Calculated properties

## low-density a-InGaZnO4 (ρ = 4.75 g/cm³), Zn atom (bonded to 3 O and 1 H; to 4 O without the defect; 1.97 Å from the defect) at an O vacancy holding one H (charge +1; as H on metal; the missing O was bonded to 1 In and 3 Zn; nearest metals Zn at 1.9 Å, In at 1.9 Å, Zn at 2.0 Å, Zn at 3.1 Å and Zn at 3.2 Å)
r2SCAN meta-GGA results
remark: such values missed their lab check; a learned potential made the glass
quadrupole coupling C_Q of ⁶⁷Zn: -34.0 MHz
field-gradient asymmetry η: 0.75